First-principles data

Task: estimate the GGA-PBEsol result for GaAlN₂ (space group #156) (+2% uniaxial strain parallel to [0001]).
Answer: static permittivity 9.6

Task: estimate the HSE06@PBE result for an ultrathin sheet of Mo₃S₄Se₂ (biaxial strain ε∥ = +0.5%).
Answer: calculated band gap 2.31 eV